Simulation summary

At the HSE06 hybrid DFT level, the (Ta_Hf–La_Hf) defect complex in monoclinic hafnium oxide in P21/c (charge +1, spin 1/2, about C1 symmetry, nucleus: Hf with 7 O at 2.02 to 2.23 Å, 3.12 Å from the atom with the most spin) (remark: the isotropic part lacks core polarization) shows a ¹⁷⁷Hf Fermi contact hyperfine interaction of -7.72 MHz and a ¹⁷⁷Hf anisotropic hyperfine parameter b (A∥ = a + 2b) of -0.36 MHz.
According to HSE06-D3(BJ)//r2SCAN+rVV10, the etch step SF4(g) → F (on 1 Ni) + SF3 (on 2 Ni and 1 O), with the surface's Ni-O parted (SF4 breaking its S-F bond) on (100)-oriented NiO with a clean surface (surface area of 1.38 nm² per cell) (remark: not checked against measurements; no Hubbard U; the adsorbed state is a chemically bound adduct; the path starts from an adduct) has an adsorption energy before reaction (negative if bound) of -0.83 eV.